DFT results

At the PBEsol on HSE06 geometries level, a nearest-neighbor Si(Hf)–C(O) pair in hafnium dioxide in No. 29 (charge +1, spin 1/2, on the O site with 4 Hf at a mean 2.18 Å, about C1 symmetry, nucleus: Hf with 7 O at 2.03 to 2.27 Å, 3.47 Å from the atom with the most spin) (remark: the electron may be partly the host's own; the isotropic part lacks core polarization) shows an isotropic ¹⁷⁷Hf hyperfine coupling a of 16.5 MHz and an axial ¹⁷⁷Hf hyperfine coupling b (A∥ = a + 2b) of 1.32 MHz.